Computed values

| formula | symmetry | system | theory | remark | result |
|---|---|---|---|---|---|
| HfZrO4 | Pc | Sc on Hf's site next to Y on Zr's site, polar orthorhombic phase, Hf and Zr in alternate (001) planes, charge -1, spin 1/2, about C1 symmetry, nucleus: Y with 8 O at 2.15 to 3.07 Å, part of the defect, 2.37 Å from the atom with the most spin | r2SCAN on HSE06 geometries | this charge is never the stable one | net spin on the atom (in its Voronoi cell) -0.003 electrons |
| substitutionally Ge-doped InAlP2 (P-4m2, 6.25% of P sites, 1.4×10²¹ cm⁻³) | - | atomically ordered alloy, neutral dopants on a regular lattice, r2SCAN cell of the dopant-free crystal, SOC off | LAK on r2SCAN geometries | not checked against measurements; its carriers are neither clearly free nor bound | computed gap between the doped cell's filled and empty bands (at the sampled k-points) 0.159 eV |
| monoclinic ZrO2 | P21/c | Mn migration by the interstitial mechanism, path: the lowest for long-range travel along one line, charge +2 | r²SCAN | a change of spin could lower the barrier; a rival form or path lies close; the supercell may bias an open shell's anisotropy; not checked against measurements | lowest principal value of the saddle's elastic dipole less the ground state's orientation average (positive if it expands the crystal) 2.2 eV; middle principal value of the saddle's elastic dipole less the ground state's orientation average (positive if it expands the crystal) 4.9 eV; highest principal value of the saddle's elastic dipole less the ground state's orientation average (positive if it expands the crystal) 11.5 eV |
| Zr(NMe2)4 adsorbed on a free monolayer of WS2 | - | associative (non-dissociative) adsorption at 0.72 nm⁻² | r2SCAN+rVV10 | - | deformation energy of the surface 0.00 eV; deformation energy of the adsorbate 0.35 eV; interaction energy of the deformed adsorbate and surface -1.14 eV; nonlocal dispersion term of the adsorption energy -0.81 eV |
| GaAs (F-43m) with Sc on 6.25% of the Ga sites (1.4×10²¹ cm⁻³) | - | periodic array of neutral dopants, at the undoped r2SCAN lattice, no spin-orbit coupling | LAK on r2SCAN geometries | not checked against measurements | shift of the valence band edge on doping (aligned at the host's cores) -0.142 eV; spectral weight kept by the valence band edge 93 %; share of the valence band edge on Sc 7.5 %; shift of the conduction band edge on doping (aligned at the host's cores) 0.127 eV; spectral weight kept by the conduction band edge 87 %; share of the conduction band edge on Sc 0.3 % |
| oxygen vacancy near the a-HfO2/a-SiO2 interface (model 2) | - | 1.8 Å into the amorphous HfO2 from interface 1, total charge 0, reaction: among the atoms of the O vacancy + H2, a step that breaks Hf-O, Hf-O, Hf-H, Hf-H, Hf-O and Hf-O and forms Hf-H, Hf-H, Hf-O and Hf-H | RPBE | one path at one site in one model; not checked against measurements | reaction energy (final less initial state) -0.58 eV |
| initially unpassivated molybdenum (211) surface with sulfur adsorbed to an areal density of 1.0 atoms/nm² | - | reaction S(g) → S(surface), surface area of 0.97 nm² per cell | RPBE//r2SCAN+rVV10 | r2SCAN+rVV10 missed its lab check; r2SCAN+rVV10's magnetism here may be an artefact | mean reaction energy (from zero up to this coverage) -5.35 eV |
| RuO4 adsorbed on bare Cu(100) | - | coverage 0.99 per nm², intact | r2SCAN+rVV10 | - | shortest bond from adsorbate O to surface Cu 1.92 Å; largest change in Ru-O bond length on adsorption 0.264 Å |
| NH2-terminated α-cristobalite SiO2(101) (4.9 NH2/nm²) | - | O atom (in O2; bonded to O; accepting an H bond from N) of reacted O3 (split into H2NO (with NH2 from the slab, with no bond to the surface) and O2 (on Si)), adsorption density 0.61 nm⁻² | PBEsol ΔSCF on r2SCAN+rVV10 geometries | not checked against measurements; one of several forms of this termination; the surface is metastable, as it has a lower form; other products may be lower; less sure, as electrons probably drifted into a level that the hole pulls down | core-level O 1s binding-energy shift (relative to O bonded to 2 O in gaseous O3) -10.46 eV |
| HfSi(210) surface reaction SiBrI* → SiI* + Br* (Si-terminated slab, cell edges b < c < a) | - | - | r2SCAN+rVV10//rev-vdW-DF2 | the same calculation in rev-vdW-DF2 missed its lab check | activation barrier from the adsorbed reactant 0.15 eV |
| reaction of SiH3-SiH3 with H2O in water breaking the Si-Si bond (Si cluster model) | - | associative reaction in pure water with 6 more waters included explicitly | ωB97M-V/SMD//B3LYP-D4 | this method missed its lab check | electronic energy of the product complex relative to the separated reactants -85.5 kJ/mol |
| monoclinic hafnium oxide | #14 | tungsten–vacancy complex (W_Hf–V_O), O site with 3 Hf ligands, mean bond length 2.08 Å, net spin moment 3 μB when the charge is -1 and 2 μB when it is -2 | DD-r2SCAN | the spin is unsure; the carrier changes its orbital on the way; such barriers missed their lab check, and real ones can be far lower | Marcus capture barrier (electron capture at charge -1) 0.00 eV |